First-principles data

r2SCAN-D4//ωB97X-D3(BJ) gives the gas-phase dissociation GaCl2(NEt2) → GaCl2 + NEt2 (remark: not checked against measurements) a bond dissociation energy (BDE) at 0 K of 2.87 eV.

CCSD(T)//ωB97X-D3(BJ) gives the gas-phase dissociation SeCl(OMe) → SeCl + OCH3 (remark: not checked against measurements) a bond dissociation energy (BDE) at 0 K of 2.39 eV.

r2SCAN-D4//ωB97X-D3(BJ) gives the gas-phase dissociation IrCl3 → IrCl2 + Cl (remark: not checked against measurements) a bond dissociation energy (BDE) at 0 K of 2.73 eV.

CCSD(T)//ωB97X-D3(BJ) gives the dissociation of gaseous Ir(N2) into Ir and N2 (remark: not checked against measurements) a bond dissociation energy (BDE) at 0 K of 0.92 eV.